Calculated properties

optB88-vdW//r2SCAN+rVV10 predicts that the reaction O-H* + Ta(NMe2)5 → O-Ta(NMe2)4* + HNMe2 (Ta(NMe2)5 = pentakis(dimethylamido)tantalum) on methylated amorphous SiO₂ with 2.8 × 10¹⁴ Si-CH₃/cm² and 1.4 × 10¹⁴ OH/cm² (SiOCH model) (1.45 nm² cell) (remark: r2SCAN+rVV10 missed its lab check on barriers; one patch of a glass that a learned potential made; the slab may have a lower form) has an energy barrier with respect to the adsorbed state of 0.05 eV and a transition-state level, with the zero of energy at the separated reactants of -1.16 eV.